First-principles data

Compound	Symmetry	Case	Theory	Volume [Å³/atom]
Ta3Cr5	P4/mmm	-	PET-OMat-S (machine-learned potential)	14
Ga2Te3	I41md	-0.75% biaxial strain in the (001) plane	DFT-PBEsol	34